When a neutral P-site vacancy (VP) in Ga7P2As5 (I-4m2) (supercell size: 28 atoms) is calculated with HSE06, the calculated max. energy gap near EF is 0.325 eV and the calculated energy gap between occupied and unoccupied states is 0.000 eV. We ran r²SCAN+D4 on CsRb3Br4F4 (Amm2) and found that its ΔEf is -2.1 eV atom⁻¹. When Si3CGe2 (P3m1) is calculated with r²SCAN+rVV10, the density of electronic states g(E) within roughly 0.4 eV on either side of the Fermi level is 0.103 states/eV per atom. When a neutral Sn vacancy (site 3 of 4) in Y3Sn7 (Cmmm) (30-atom cell) is calculated with r2SCAN, the density of electronic states g(E) within roughly 0.4 eV on either side of the Fermi level is 0.373 states/eV per atom. When the (110) surface of zinc-blende BePo (F-43m) (10.3 Å film) is calculated with TASK, the CBM depth below vacuum is 2.6 eV. We ran r2SCAN on Pb7S2Se2Te3 (P-1) and found that its ΔEf is -0.6 eV atom⁻¹. We ran r2SCAN on YbGa2Al2 (I4/mmm) and found that its cell volume per atom is 19 A^3/atom. We ran r2SCAN on a thin (0001)-oriented layer of Mn2Ga2Si (≈10-Å-thick layer with the outermost Ga substituted by Pb, indices in the ordered crystal's lattice basis) and found that its density of electronic states g(E) within roughly 0.2 eV on either side of the Fermi level is 0.581 states/eV per atom, its spin polarization ratio near the Fermi energy is -58.70 % and its largest on-site spin moment is 3.201 Bohr magnetons. We ran r2SCAN on the (010) surface of PtNi2Cu3 (Cm) (7.8 Å thick film) and found that its density of electronic states g(E) within roughly 0.2 eV on either side of the Fermi level is 0.598 states/eV per atom, its spin polarization ratio near the Fermi energy is -47.42 % and its largest on-site spin moment is 0.918 Bohr magnetons. When a C-for-N substitution (CN) in marcasite-type RuN2 (12.5% C substitution) is calculated with HSE06, the density of electronic states g(E) within roughly 0.4 eV on either side of the Fermi level is 0.205 states/eV per atom. We ran PBEsol on the (10-10) surface of MgZrAl (P-62m) (13.6 Å thick film) and found that its γ_surf is 1.6 J/m². When the (110) surface of TiFe2Si (Fm-3m) (4.0 Å thick film) is calculated with LDA (remark: doubtful: it includes the strain energy of another functional's geometry), the γ_surf is 3.0 J/m².